HSE06 ΔSCF on r2SCAN+rVV10 geometries predicts that a Hf atom (in C4H12HfN2; bonded to 2 N, and to 3 O of the surface) of the adsorbed product of the step Hf(NMe2)3* → Hf(NMe2)2* + NMe2* (earlier: Hf(NMe2)4 dissociates at its bond to NMe2) on clean monoclinic HfO<sub>2</sub>(-111) surface (surface coverage 0.76 nm⁻²) (remark: its lab check passed, but had no case like this; the product may have lower forms; less sure for a transition metal in a compound) has a hafnium 4f7/2 core-electron binding energy shift (ΔCEBE) from the same level in the substrate of -0.74 eV.